DFT results

## the gas-phase dissociative electron attachment e⁻ + tBuCHO → CH3C(CH2)(CH3)CHO⁻ (rearranged) + H, parent molecule: 2,2-dimethylpropanal
ωB97M-V//ωB97X-D3(BJ) results
remark: not checked against measurements
thermochemical threshold at 0 K: 3.23 eV

## amorphous Al₂O₃ bearing 7.2 OH per nm², with adsorbed SiH₂, coverage 0.90 per nm², reacted: SiOH3 (with OH from the surface, on Al)
r2SCAN+rVV10 results
remark: not checked against measurements; one small patch, and a learned potential made the glass; the surface is metastable, as it has a lower form; other products may be lower
energy of reactive adsorption from the gas phase, negative for exothermic adsorption: -2.37 eV

## bare TiN(100) surface, surface Ti atom (bonded to 5 N, and to O of the adsorbate; 0.1 Å above the adsorbate-free surface's top heavy atom) beside intact adsorbed benzaldehyde, coverage 0.86 per nm²
PBEsol ΔSCF on r2SCAN+rVV10 geometries results
remark: its lab check passed, but had no case like this
Ti 2p3/2 core-level shift with respect to the substrate line: 0.60 eV

## amorphous In-Ga-O with In:Ga = 1:2, Ga atom (neighbours O at 1.81, 1.83, 1.89 and 1.89 Å; nearest metal Ga at 2.99 Å; 4.85 Å from the defect) at an O vacancy holding one H (charge 0; as H on metal; the missing O was bonded to 2 Ga; nearest metals Ga at 1.6 Å, Ga at 1.9 Å, Ga at 2.6 Å, In at 3.2 Å and Ga at 3.5 Å)
DFT-r2SCAN results
remark: not checked against measurements; a learned potential made the glass; it may ionize in a larger cell; this method's Ga and In couplings were 30 to 70% too small in two measured radicals; the isotropic part lacks core polarization; this form is never the stable one in HSE06
⁶⁹Ga isotropic HFC constant: 85.6 MHz
⁶⁹Ga hyperfine tensor eigenvalue closest to zero: 83.3 MHz
⁶⁹Ga hyperfine coupling Ayy (intermediate-magnitude principal value): 83.4 MHz
largest-magnitude principal value of the ⁶⁹Ga hyperfine tensor: 90.1 MHz

## Ir/Ta(110), single adatom at a close-packed step
RPBE results
remark: the same calculation in r2SCAN+rVV10 missed its lab check on barriers
diffusion barrier for hops on the terrace above the step: 0.736 eV
diffusion barrier for hopping along the lower step edge: 0.643 eV
step-descent barrier by hopping, from the upper step edge: 1.603 eV
ESB for a descending hop (descent transition state relative to terrace transition state): 0.913 eV
descent saddle-point energy for the exchange mechanism, relative to the upper-edge adsorption site: 0.872 eV
additional step-edge barrier for exchange descent, taken as descent saddle energy minus terrace saddle energy: 0.182 eV

## V_O with added H near the a-HfO₂/a-InGaZn₄O₇ interface, 5.4 Å into the amorphous HfO2 from interface 1
HISS results
remark: one site in one model; not checked against measurements
binding energy of H relative to a free H atom (positive if bound), charge state +1 before and after binding: 3.93 eV

## dissociative ionization of gas-phase TiCl₂(OH)₂ by electron impact to give TiCl(OH)₂⁺ + Cl + 2e⁻
CCSD(T)//ωB97X-D3(BJ) results
remark: not checked against measurements; some of this molecule's thresholds have a large triples correction
thermochemical threshold at 0 K: 12.02 eV

## gas-phase reaction Bi(OiPr)3 → BiH(OiPr)2 + Me2CO
transition-state theory on PBE0-D3(BJ) results
remark: not checked against measurements
log10 of the high-pressure-limit rate constant in s⁻¹ at 200 °C: -1.9
log10 of the high-pressure-limit rate constant in s⁻¹ at 300 °C: 0.9
log10 of the high-pressure-limit rate constant in s⁻¹ at 400 °C: 2.8